Crystal, System, Theory, Remark, Result
CH2C(O)NC* dissociation to CHC(O)NC* + H* at the (10-15) surface of ruthenium, -, rev-vdW-DF2, this method missed its lab check, reaction barrier measured from the adsorbed reactant 0.76 eV
decomposition of surface-bound CH3OH to surface-bound CH3O and H on Mo(110) with 10.7 coadsorbed F atoms per nm², slab area 1.12 × 10⁻¹⁴ cm² per cell, r2SCAN+rVV10//rev-vdW-DF2, "the same calculation in rev-vdW-DF2 missed its lab check on clean surfaces' barriers; the layer rearranges into a lower form than its reference; the layer has a lower arrangement that the search missed; the barrier may be too high, as the path starts above the reactants' lowest state; counts from the reactant's rearranged layer; the top may be too high, as its layer is in a higher form than the reactant's", reaction barrier measured from the adsorbed reactant 0.68 eV
(CH3)3CNH2* dissociation to CH3C(CH2)(CH3)NH2* + H* at the (111) surface of rhodium, -, rev-vdW-DF2, this method missed its lab check, "reaction barrier measured from the adsorbed reactant 0.64 eV; Ea,app (from the gas-phase reactant) -0.80 eV"